## OH⁻ attack on a Ga(OH)2(H2O)-AsH2 cluster representing GaAs with Ga–As bond rupture in aqueous medium, 1 additional explicit water molecule(s), etchant 1 mol/L, hydrolysis pathway
r²SCAN-D4/SMD//B3LYP-D4 results
remark: this method missed its lab check; includes the metal's uptake of water; the metal may hold too few waters; with so few waters the separated reactants lie too high, so the etchant seems too reactive
free energy of intermediate INT relative to the separated reactants, cleaved bond and no new ligand other than water on the metal, 25 °C: -3.2 kJ mol⁻¹

## aqueous cleavage of the Si-Br bond of Si(SiH3)3-Br (a cluster model of silicon after a halogen's etch) by HO2⁻ (keeping its O-O bond), 3 additional explicit water molecules, 1 M etchant, associative mechanism
ωB97M-V/SMD//B3LYP-D4 results
remark: this method missed its lab check
Gibbs free energy of the intermediate (adduct) relative to the separated reactants at 25 °C: -67.2 kJ mol⁻¹

## aqueous-phase HCl attack cleaving the Nb–N linkage of the NbO(OH)2-NHNbO(OH)2 cluster representing an oxidized niobium nitride surface, via initial addition of the incoming ligand to the metal, 1 M etchant as a preformed complex, 3 added explicit waters
ωB97M-V/C-PCM//B3LYP-D4 results
remark: this method missed its lab check; includes the metal's uptake of water; the metal may hold too few waters; forms with a further bridge, which can be much lower, were left out
G_rel of the intermediate after coordination of a new non-water ligand to the metal and before bond cleavage (25 °C, reference: separated reactants): -134.5 kJ mol⁻¹
ΔG(TS2, Nb–N cleavage + H transfer) vs. separated reactants at 25 °C: -103.0 kJ mol⁻¹
ΔG of the product complex vs. separated reactants (25 °C): -174.8 kJ mol⁻¹

## Si–N bond-breaking step in wet etching of silicon nitride by aqueous F⁻ (Si(OH)-NH at one corner of a Si4(NH)6 cage cluster, H at the others), 3 additional explicit water molecules, 1 M etchant, associative mechanism
PBE0-D3(BJ)/SMD//B3LYP-D4 results
remark: this method missed its lab check
Gibbs free energy of the intermediate (adduct) relative to the separated reactants at 25 °C: 33.4 kJ mol⁻¹
relative Gibbs energy of TS2 at 25 °C (Si-N cleavage and 2 H transfers, separated reactants set to zero): 47.7 kJ mol⁻¹